DFT results

formula, space group, case, method, remark, result
gaseous MoCp(CO)2(NO)⁻, -, "doublet, anion of: dicarbonyl(cyclopentadienyl)(nitrosyl)molybdenum", ωB97X-D3(BJ), -, zero-point energy correction 2.933 eV
"dried a-SiO2 with strained, exposed Si atoms and 1.4 free OH groups per nm²", -, "surface Si atom (bonded to H and 3 O; 1.5 Å below the adsorbate-free surface's top heavy atom) beside reacted SiH4 (split into SiH3 (on O) and H (on Si)), surface concentration Γ = 0.69 nm⁻²", r2SCAN on r2SCAN+rVV10 geometries, "one small patch, and a learned potential made the glass; the surface is metastable, as it has a lower form; other products may be lower", "Bader charge on Si in the ground state 3.10 e; net Bader charge of the core-ionized silicon atom, core-hole charge included 3.03 e"
YRh3C, "Pm-3m, #221", r2SCAN lattice parameters and atomic positions, LAK + Boltzmann transport with a constant mean free path, not checked against measurements, "[ρ(B) − ρ(0)]/ρ(0) (orbital, B ⊥ J, mean of three axes, Bλ = 100 T nm) 0.88 %; [ρ(B) − ρ(0)]/ρ(0) (orbital, B ⊥ J, mean of three axes, Bλ = 1000 T nm) 51 %; orbital LMR at B × MFP = 100 T nm (mean of three axes) 0.092 %; orbital LMR at B × MFP = 1000 T nm (mean of three axes) 1.2 %"
unmodified iridium (111), -, "ordered monolayer of the thiol C8H18S (R-SH → RS* + ½ H2, R = octyl)", optB88-vdW on rev-vdW-DF2 geometries, "not checked against measurements; a thicker slab probably binds a little more strongly; a small difference, which magnifies errors", differential reaction energy per molecule from 3.93 to 4.49 molecules/nm² (negative = favorable) -2.1 eV; differential reaction energy per molecule from 4.49 to 5.24 molecules/nm² (negative = favorable) -1.4 eV
amorphous InGaZnO4 generated with a cooling rate of 270 K/ps, -, "O atom (bonded to 1 In, 2 Ga and 1 Zn; 3.96 Å from the defect) at interstitial H (charge -1; as H on metal; nearest metals Ga at 1.8 Å, Zn at 1.8 Å, Zn at 2.0 Å, Ga at 2.7 Å and In at 3.5 Å)", r²SCAN, "not checked against measurements; a learned potential made the glass; usually not the lowest form at this charge; without the cell's charged background, about 0.2 eV higher per unit of positive charge; with the core hole its sign may differ", "O 1s XPS binding energy shift (initial-state approximation) referenced to the mean of all O sites in the defect-free film 0.12 eV; O 1s binding energy shift without final-state effects, relative to the same atom in the absence of the defect -0.24 eV"
the gas-phase dissociative electron attachment e⁻ + InCl2(NMe3) → InCl2⁻ + NMe3, -, -, B2GP-PLYP-D3(BJ)//ωB97X-D3(BJ), not checked against measurements, minimum energy thermochemically required for the reaction at 0 K -2.14 eV
gaseous Se(OH)(OEt), -, name: ethoxo(hydroxo)selenium, B2GP-PLYP-D3(BJ)//ωB97X-D3(BJ), not checked against measurements, vertical ionisation energy (VIE) 8.74 eV; adiabatic ionization energy 8.27 eV; adiabatic electron affinity 0.77 eV; anion vertical detachment energy 2.86 eV
electron-impact cracking of In(NCO)2 gas to In(NCO)⁺ + NCO + 2e⁻, -, -, PBE0-D3(BJ)//ωB97X-D3(BJ), not checked against measurements, minimum energy thermochemically required for the reaction at 0 K 11.07 eV
gas-phase dissociative electron attachment e⁻ + RhMe(CO)3 → Rh(CO)3 + CH3⁻, -, -, PBE0-D3(BJ)//ωB97X-D3(BJ), not checked against measurements, minimum energy thermochemically required for the reaction at 0 K 2.38 eV
N out-diffusion at the Rh(111) surface, -, "weakest-bound of 6 N adatoms per supercell (10.6 atoms/nm²), from its preferred site 2.15 to 4.3 Å below the surface to its preferred subsurface site in the top 2.15 Å, others still adsorbed", r2SCAN+rVV10 on rescaled rev-vdW-DF2 geometries, not checked against measurements; the slab may have a lower magnetic state, "E_a (overall, without ZPE) 1.09 eV"
amorphous In-Ga-Zn-O (In:Ga:Zn = 2:2:1), -, "O atom (bonded to 1 In and 2 Ga; 3.63 Å from the defect) at interstitial H (charge -1; as H on metal; nearest metals Ga at 1.8 Å, Zn at 1.9 Å, In at 2.0 Å, Ga at 3.3 Å and Zn at 3.7 Å)", r²SCAN, "not checked against measurements; a learned potential made the glass; usually not the lowest form at this charge; without the cell's charged background, about 0.2 eV higher per unit of positive charge; with the core hole its sign may differ", "O 1s XPS binding energy shift (initial-state approximation) referenced to the mean of all O sites in the defect-free film -0.11 eV; O 1s binding energy shift without final-state effects, relative to the same atom in the absence of the defect -0.37 eV"
amorphous TiO2 surface with an OH density of 4.1 nm⁻², -, "tricarbonyl(trimethylenemethane)ruthenium adsorbed on a full inhibitor layer of acetic acid (bound by AcOH + OH* → C2H3O2* + H2O; 4.1 per nm²), less one molecule per cell,, 1.46 nm² supercell", HSE06-D3(BJ)//r2SCAN+rVV10, not checked against measurements; one patch of a glass that a learned potential made, molecular adsorption energy (negative if bound) -0.92 eV
bare (100) face of TiN, -, "WF6 adsorbed on a full inhibitor layer of acetic acid (bound by AcOH → C2H3O2* + ½ H2; 5.6 per nm²), less one molecule per cell,, 1.78 nm² supercell", transition-state theory on r2SCAN+rVV10, not checked against measurements; with estimated vibrations, k_B T² d ln k_des/dT for molecular desorption at 400 °C 2.49 eV; log10 of the pre-exponential factor for molecular desorption in s⁻¹ at 400 °C 17.9; base-10 logarithm of the rate constant for desorption of the intact molecule in s⁻¹ at 250 °C -6.1; base-10 logarithm of the rate constant for desorption of the intact molecule in s⁻¹ at 400 °C -0.7; base-10 logarithm of the rate constant for desorption of the intact molecule in s⁻¹ at 550 °C 2.6
gas-phase ion-pair formation e⁻ + SiMe2(vinyl) → SiMe2⁺ + C2H3⁻ + e⁻, -, -, CCSD(T)//ωB97X-D3(BJ), not checked against measurements, minimum energy thermochemically required for the reaction at 0 K 10.26 eV
bixbyite indium(III) oxide, -, "silicon on the indium site, defect charge +1, at the In position coordinated by 6 oxygen atoms at 2.18 Å", r²SCAN, such values missed their lab check, "initial-state O 1s core-level shift (CLS) in binding energy vs. pristine bulk, mean over 6 atoms 1.9 Å from the defect centre 0.36 eV; initial-state O 1s core-level shift (CLS) in binding energy vs. pristine bulk, mean over 6 atoms 4.0 Å from the defect centre 0.48 eV"
antipolar orthorhombic (Pbca) HfO2 with Te on 3.12% of the cation sites, -, "stress-free, one quasi-random Hf31TeO64 cell", r2SCAN+rVV10, -, "mean Te charge state from Bader partitioning, positive for electron loss 2.48 e; mean Hf charge state from Bader partitioning, positive for electron loss 2.73 e; mean O charge state from Bader partitioning, positive for electron loss -1.36 e"
the gas-phase dissociative electron attachment e⁻ + SeO2(OH)2 → SeO(OH)2 + O⁻, -, -, PBE0-D3(BJ)//ωB97X-D3(BJ), not checked against measurements, minimum energy thermochemically required for the reaction at 0 K 1.08 eV
wurtzite GaN, P63mc, "vacancy of N, charge 0, spin 1/2, about Cs symmetry, nucleus: N with 4 Ga at 1.94 to 1.95 Å, 1.95 Å from the atom with the most spin", r2SCAN on HSE06 geometries, -, e²Qq/h (¹⁴N) 0.19 MHz; Voronoi spin population of the atom 0.068 electrons
perovskite-type BaTiO3 in which zirconium replaces 1 of the titanium atoms in 8 formula units, -, "relaxed to zero stress, R3m symmetry", HSE06 on r2SCAN+rVV10 geometries, not checked against measurements, calculated VBM–CBM gap 4.00 eV
zinc-blende SiGe, -, "copper in an interstitial position, an ordered alloy, charge 0, spin 1/2, about Td symmetry, nucleus: Si with 4 Ge at 2.41 to 2.44 Å and 1 Cu at 2.45 Å, 2.45 Å from the atom with the most spin, mean of 4 alike", DD-PBE0 on HSE06 geometries, probably depends on the cell's size, Voronoi spin population of the atom 0.019 electrons
bare Ru(0001) slab, -, "full inhibitor layer of (dimethylamino)trimethylsilane (bound by SiMe3(NMe2) → SiC5H14N* + ½ H2), 1.57 nm² supercell, coverage of 1.9 molecules/nm²", r2SCAN+rVV10, -, E_vac − E_F 3.06 eV
zinc-blende AlP, F-43m, Cr on Al's site, DD-RSH-CAM, this method missed its lab check on levels, free-to-bound emission linewidth at room temperature (electron capture in charge state 0) 0.30 eV
bare (100) face of MgO, -, "N atom (bonded to 2 C and Zr, and to Mg of the surface; one of 3 alike) of intact adsorbed Zr(NEtMe)4, surface concentration Γ = 0.71 nm⁻²", HSE06 ΔSCF on r2SCAN+rVV10 geometries, not checked against measurements, ΔBE(N 1s) vs. N bonded to 2 C and Zr in Zr(NEtMe)4(g) -0.37 eV
"fluorine incorporated in place of oxygen in an amorphous oxide of In, Ga and Zn in the atomic ratio 2:3:1", -, "averaged over sites, Fermi level at E_C, chemical potentials from ½F2 and ½O2", HISS, a learned potential made the glass; not checked against measurements, formation energy at charge +1 -0.28 eV
W(110) with adsorbed WO2, -, -, detailed balance with unit sticking on rev-vdW-DF2, this method missed its lab check on binding energies, log10 k_des (s⁻¹) at 200 °C -49.6; log10 k_des (s⁻¹) at 300 °C -37.9; log10 k_des (s⁻¹) at 400 °C -29.6
"Nb-substituted ZnO (P63mc, Zn-site dopant fraction 6.25%, dopant concentration 2.6×10²¹ cm⁻³)", -, "periodic dopants in charge state q = 0, undoped lattice parameters from r2SCAN, w/o SOC", TASK on r2SCAN geometries, not checked against measurements, doping-induced valence band edge shift (aligned at the host cores) 0.001 eV; VBM spectral weight 72 %; proportion of the VBM wavefunction residing on Nb 0.1 %; VBM spin splitting (minority − majority) 0.007 eV; doping-induced conduction band edge shift (aligned at the host cores) -0.119 eV; conduction-band-edge spectral weight after doping 94 %
gaseous PtOBr2⁺, -, "doublet, cation of: dibromooxoplatinum", ωB97M-V//ωB97X-D3(BJ), -, quartet–doublet electronic energy gap (E_Q − E_D) 0.55 eV
cadmoselite (cadmium selenide), -, "tungsten on the cadmium site, Δμ_i = 0 for all elements, relative to the elemental phases", r2SCAN+rVV10 with HSE06 band edges, not checked against measurements, formation energy with the Fermi level at midgap 3.02 eV; thermodynamically stable charge state at E_F = E_VBM + E_g/2 2 e
a 6-atom Mo cluster on Co(0001), -, "lowest form found, unreacted with the surface", r2SCAN+rVV10, "this method missed its lab check; a larger cell may hold a lower, longer shape; rests on an intact structure that is metastable against reacting with the surface", "binding energy per atom relative to isolated adatoms (positive = bound) 1.21 eV; energy cost of splitting off one atom as an isolated adatom 1.90 eV; formation energy per metal atom (reference: bulk metal) 1.39 eV; per-atom atomization energy of the supported cluster, to free atoms and the bare surface 4.59 eV; E_frag (4 + 2 atoms, fragments adsorbed) 1.43 eV; E_frag (3 + 3 atoms, fragments adsorbed) 1.60 eV"
O interstitial in amorphous In-Ga-Zn-O (In:Ga:Zn = 2:1:3), -, "at a site where it rests at charge 0 as a peroxide ion, with O bonded to In at 2.16 Å, In at 2.25 Å, In at 2.29 Å, and O bonded to Zn at 2.07 Å, Zn at 2.10 Å", HSE06, "a learned potential made the glass; not checked against measurements, and a related check on crystals missed; one site in one model; includes a lasting rearrangement of the glass", (0/2−) level relative to the valence band maximum 1.46 eV
rhombohedral InGaZnO4 (R3m) with Lu substituting for 25% of the Zn (3.1×10²¹ dopants per cm³), -, "crystalline, Ga and Zn in distinct layers, ordered neutral dopants, lattice constants fixed at pristine r2SCAN values, SOC neglected", TASK on r2SCAN geometries, the same calculation in HSE06 missed its lab check, calculated change in E_g on adding as many electrons to the undoped host in jellium -0.074 eV; blue shift of the absorption edge of the undoped host at the same electron concentration in jellium 1.866 eV; optical effective mass m*_opt of the dopant-free host with as many extra electrons and a uniform neutralizing background 0.649 m_0; unscreened free-carrier plasma energy of the undoped crystal with as many electrons and a uniform neutralising background 2.55 eV
In segregated at the Σ3 (112)[1-10] symmetric tilt grain boundary in fcc Cu, -, "one Cu atom replaced by solute per 0.63 nm² of GB, 2.5 Å from the boundary plane", r²SCAN, this method missed its lab check, E_seg relative to a substitutional site in bulk Cu (negative if bound) -0.12 eV